Calculated properties

Within harmonic transition-state theory on optB88-vdW//rev-vdW-DF2, the reaction Si2H6* → 2 SiH3* on Ru(0001) precovered with 11.8 Si per nm² (1.02 nm² cell) (remark: the same calculation in rev-vdW-DF2 missed its lab check on clean surfaces' barriers; the layer has a lower arrangement that the search missed; a lower path, on which other bonds change too, may exist) is found to have a lg(k_fwd/s⁻¹) at 200 °C of 3.0, a lg(k_fwd/s⁻¹) at 300 °C of 4.5, a lg(k_fwd/s⁻¹) at 400 °C of 5.5 and a log10 γ at 300 °C, γ = reaction probability per gas-surface collision of -7.0. dissociation of adsorbed SiClI₂ into SiI₂* and Cl* on Si-terminated CoSi₂(111) was studied in harmonic transition-state theory on rev-vdW-DF2 (remark: this method missed its lab check on barriers), where its lg(k_fwd/s⁻¹) at 200 °C equals 9.5, its lg(k_fwd/s⁻¹) at 300 °C equals 10.1, its lg(k_fwd/s⁻¹) at 400 °C equals 10.4 and its log10(k_rev/s⁻¹) at 300 °C, per site at unit coverages equals 10.0. HCOOH(ads) → CHOH(ads) + O(ads) on Mo(110) at a Cl precoverage of 8.9 nm⁻² (surface cell area 1.12 nm²) was studied in harmonic transition-state theory on RPBE//rev-vdW-DF2 (remark: the layer rearranges into a higher form than its reference, and a lower one may exist), where its lg(k_fwd/s⁻¹) at 200 °C equals -6.9, its lg(k_fwd/s⁻¹) at 300 °C equals -3.9, its lg(k_fwd/s⁻¹) at 400 °C equals -1.9 and its log10(k_rev/s⁻¹) at 300 °C, per site at unit coverages equals 5.1. dissociation of adsorbed CH₂C into CHC* and H* on Si-terminated Mo₃Si(110) was studied in harmonic transition-state theory on optB88-vdW//rev-vdW-DF2 (remark: the same calculation in rev-vdW-DF2 missed its lab check on barriers), where its lg(k_fwd/s⁻¹) at 200 °C equals 1.6, its lg(k_fwd/s⁻¹) at 300 °C equals 3.6, its lg(k_fwd/s⁻¹) at 400 °C equals 5.0 and its log10(k_rev/s⁻¹) at 300 °C, per site at unit coverages equals 8.9. Within harmonic transition-state theory on r2SCAN+rVV10//rev-vdW-DF2, CH₂NCH(a) → CHNCH(a) + H(a) on the Ir(111) facet (remark: the same calculation in rev-vdW-DF2 missed its lab check on barriers) is found to have a lg(k_fwd/s⁻¹) at 200 °C of 6.5, a lg(k_fwd/s⁻¹) at 300 °C of 7.7, a lg(k_fwd/s⁻¹) at 400 °C of 8.5 and a log10(k_rev/s⁻¹) at 300 °C, per site at unit coverages of 8.1. Within harmonic transition-state theory on r2SCAN+rVV10//rev-vdW-DF2, the reaction MoH2Cp2* + H* → MoH2(Cp)* + CpH* on Mo/N-terminated β-Mo2N(001) (remark: the same calculation in rev-vdW-DF2 missed its lab check on barriers; the saddle is only one stage's, and another may be higher; DFT didn't follow the whole path) is found to have a log10 of the forward rate constant in s⁻¹ at 200 °C, per site at unit coverages of -3.3, a log10 of the forward rate constant in s⁻¹ at 300 °C, per site at unit coverages of -0.4, a log10 of the forward rate constant in s⁻¹ at 400 °C, per site at unit coverages of 1.6 and a log10(k_rev/s⁻¹) at 300 °C, per site at unit coverages of -3.6. CH₃CH₂CH₂(a) → CH₃CH₂CH(a) + H(a) on the Rh(111) facet was studied in harmonic transition-state theory on RPBE//rev-vdW-DF2, where its lg(k_fwd/s⁻¹) at 200 °C equals 11.2, its lg(k_fwd/s⁻¹) at 300 °C equals 11.5, its lg(k_fwd/s⁻¹) at 400 °C equals 11.8 and its log10(k_rev/s⁻¹) at 300 °C, per site at unit coverages equals 6.6. the reaction HI* + O* → OH* + I* on Al-terminated θ-CuAl2(001) was studied in harmonic transition-state theory on r2SCAN+rVV10//rev-vdW-DF2 (remark: the same calculation in rev-vdW-DF2 missed its lab check on barriers), where its log10 of the forward rate constant in s⁻¹ at 200 °C, per site at unit coverages equals 11.2, its log10 of the forward rate constant in s⁻¹ at 300 °C, per site at unit coverages equals 11.3 and its log10 of the forward rate constant in s⁻¹ at 400 °C, per site at unit coverages equals 11.4.